Ge(Zr) substitutional point defect at the 180° domain wall with (010) wall plane in FE orthorhombic Pca2_1 ZrO2, with the tetragonal pattern kept and the polar layers in register, charge 0, defect at (0, 0, 0) of the non-polar parent's cell, one defect per 54 Å² of wall by r²SCAN+rVV10 → shortest bond length of Ge at its most favourable position at the domain wall 1.80 Å, q_Bader(Ge) at the most stable domain-wall site 2.49 e, distance from Ge to its nearest bonded neighbor in the preferred domain 1.85 Å, Bader partial charge of the germanium atom in its preferred domain 2.51 e